Calculated properties

* YAlCO (P6<sub>3</sub>mc, hexagonal), (11-20)-oriented surface, 8.6 Å thick: HSE calculated E<sub>g</sub> (direct) 2.048 eV
* RhCo, (110) film, about 9 Å thick ({100} on the underlying cubic axes), with Al for the outermost Co: HISS net magnetization 1.0 μB/atom
* Tl2HgSnTe4 (#121), (100) facet, 16.8 Å slab: GGA-PBEsol EA 4.7 eV
* Rb<sub>2</sub>AgVSe<sub>4</sub> (Fddd, orthorhombic), (100)-oriented surface, 5.9 Å thick: GGA-PBEsol γ<sub>surf</sub> 0.7 J/m2
* ScZrNi<sub>2</sub> (Fm-3m, cubic): r2SCAN+rVV10 (remark: doubtful: it includes the strain energy of another functional's geometry) formation enthalpy -0.4 eV per atom
* BaPbHgO<sub>2</sub>Br<sub>2</sub> (Cm, monoclinic): HSE length of lattice vector a 12.04 Å, b-axis length 4.161 Å, c 8.426 Å
* IrNi<sub>5</sub>Zn<sub>4</sub> (P4/mmm, tetragonal), (101)-oriented surface, 10.4 Å thick: r²SCAN ⟨d<sub>NN</sub>⟩ 2.437 Å, slab thickness between the outermost nuclei 9.759 Å, separation of the closest pair of atoms 2.311 Å
* InGaSe<sub>2</sub> (P3m1, trigonal), selenium-site bismuth (Bi<sub>Se</sub>) (site 4 of 4), 1 of 16 replaced: HSE03 (remark: doubtful) total magnetization of the cell 0.000 μB, maximum spin magnetic moment on a single atom 0.000 μB